{"compound": "orthorhombic Mg14NiFeO16", "space_group": "No. 47", "method": "r²SCAN", "mean Ni spin magnetic moment including the spin polarization it induces [μ_B]": 1.87, "mean Fe spin magnetic moment including the spin polarization it induces [μ_B]": 3.88}
{"compound": "monoclinic K2CoI3Br", "space_group": "No. 11", "method": "r2SCAN+U+rVV10", "mean Co spin magnetic moment including the spin polarization it induces [μ_B]": 3}
{"compound": "hexagonal V3InSb5", "space_group": "No. 191", "method": "r²SCAN", "mean V spin magnetic moment including the spin polarization it induces [μ_B]": 0.85}
{"compound": "monoclinic Gd2Ge2O7", "space_group": "No. 12", "method": "r²SCAN", "mean Gd spin magnetic moment including the spin polarization it induces [μ_B]": 7}
{"compound": "KFe2S3", "space_group": "Cmcm", "method": "r²SCAN", "mean Fe spin magnetic moment including the spin polarization it induces [μ_B]": 3.69}
{"compound": "monoclinic RbNaCoBr4", "space_group": "No. 11", "method": "r2SCAN+U+rVV10", "mean Co spin magnetic moment including the spin polarization it induces [μ_B]": 3}
{"compound": "monoclinic AgTiF6", "space_group": "No. 12", "method": "r2SCAN+rVV10", "mean Ag spin magnetic moment including the spin polarization it induces [μ_B]": 1}
{"compound": "monoclinic Mn3Cr2O8", "space_group": "No. 12", "method": "r²SCAN", "mean Cr spin magnetic moment including the spin polarization it induces [μ_B]": 2.78}
{"compound": "Ba2IrO4", "space_group": "I41/acd", "method": "r²SCAN", "mean Ir spin magnetic moment including the spin polarization it induces [μ_B]": 0.93}
{"compound": "K2MoOCl5", "space_group": "Pnma", "method": "r2SCAN+U+rVV10", "mean Mo spin magnetic moment including the spin polarization it induces [μ_B]": 1}
{"compound": "tetragonal ScCo2NiB", "space_group": "No. 123", "method": "r²SCAN", "mean Co spin magnetic moment including the spin polarization it induces [μ_B]": 0.90}
{"compound": "monoclinic Fe(OH)Br", "space_group": "No. 12", "method": "r2SCAN+U+rVV10", "mean Fe spin magnetic moment including the spin polarization it induces [μ_B]": 4}
{"compound": "trigonal RbTl3Mn2Cl9", "space_group": "No. 164", "method": "r²SCAN", "mean Mn spin magnetic moment including the spin polarization it induces [μ_B]": 4.49}
{"compound": "MnVO3-I", "method": "r2SCAN+U", "mean Mn spin magnetic moment including the spin polarization it induces [μ_B]": 5, "mean V spin magnetic moment including the spin polarization it induces [μ_B]": 1}
{"compound": "orthorhombic Fr2AgCoF6", "space_group": "No. 71", "method": "r2SCAN+U", "mean Co spin magnetic moment including the spin polarization it induces [μ_B]": 4}
{"compound": "monoclinic CrTaO4", "space_group": "No. 14", "method": "r2SCAN+U", "mean Cr spin magnetic moment including the spin polarization it induces [μ_B]": 3}